Simulation summary

With LAK, we obtain for Al on Mo's site in a stack of amorphous Al2O3 between Mo(110) electrodes (outermost electrode layer at interface 1, site coordinated by 3 Al + 10 Mo, 8.9×10¹³ cm⁻²) (remark: one site in one model; not checked against measurements) a formation energy at the electrode's Fermi level (against fcc Al and bcc Mo) of -0.54 eV.